Computed values

Calculations on AuSc4SbO (space group Cmcm) with DFT-r2SCAN yield a plasma energy of 1.61 eV, a √⟨v_F²⟩ of 2.38 ×10⁵ m/s, a figure of merit ρ_0λ of 47.1 ×10⁻¹⁶ Ω m², a minimum plasma frequency of 1.09 eV, a maximum plasma energy ħω_p of 1.88 eV and a ρλ product along the best axis of 35.8 ×10⁻¹⁶ Ω m².
Calculations on Mg17Y2 (space group R-3m) with DFT-r2SCAN yield a plasma energy of 3.33 eV, a √⟨v_F²⟩ of 5.26 ×10⁵ m/s, a figure of merit ρ_0λ of 24.9 ×10⁻¹⁶ Ω m², a minimum plasma frequency of 3.20 eV, a maximum plasma energy ħω_p of 3.58 eV and a ρλ product along the best axis of 21.8 ×10⁻¹⁶ Ω m².